Computed values

PBEsol on rescaled r²SCAN geometries gives one oxygen atom introduced into the amorphous Mo$_{2}$C structure (in one cell, at the highest saddle of the easiest endless path, with nearby atoms Mo 2.01, Mo 2.09, Mo 2.11, Mo 2.25, C 2.29, Mo 2.48 Å away, without zero-point energy) (remark: not checked against measurements; for H in metallic glasses such barriers are mostly above the measured ones; a learned potential made the glass) a per-atom permeation barrier with respect to gaseous triplet O$_{2}$ of -0.44 eV and an activation barrier for diffusion of 2.19 eV.
RPBE//r²SCAN+rVV10 predicts that the reaction SiH4(g) + H* → SiH3* + H2(g) (exchange with a surface group; the molecule's Si atom gives one of its own H atoms to the leaving group, and takes the surface's) at a surface Ge atom on Ge(110)-H surface (slab model with a 1.36 nm² lateral cell) (remark: not checked against measurements; a lower path may exist) has an energy barrier measured from the adsorbed state of 2.26 eV, an E$_{TS}$ relative to separated reactants of 2.33 eV, a barrier for the back reaction of the adsorbed products of 2.26 eV and an energetic span δE, max(E$_{j}$ − E$_{i}$) with state j after state i, desorption included of 2.33 eV.
rev-vdW-DF2 gives the (310) surface of CuAl (C2/m) (outer planes as cut: Cu/Al2/Al/Cu at depths of 0.0/0.4/0.5/0.9 Å, axes: 12.1 × 4.1 × 6.9 Å) (remark: not checked against measurements) a workfunction of 4.61 eV.
scalar-relativistic LDA gives an isolated neutral Pt–Hg atom pair (lowest electronic state found, head-on collision, vs. center-of-mass energy) (remark: not checked against measurements; lacks spin-orbit coupling, which matters here) a classical turning point at 1 eV of 2.024 Å, a classical turning point at 3 eV of 1.930 Å, a classical turning point at 10 eV of 1.761 Å, a classical turning point at 30 eV of 1.551 Å and a classical turning point at 100 eV of 1.287 Å.